Calculated properties

PBEsol run on SmSb2O4Cl (space group P4/mmm) finished: volume per atom = 16 Å³/atom
HSE06 run on Rb4HfO4 (space group I-42m) finished: calculated energy band gap = 3.4 eV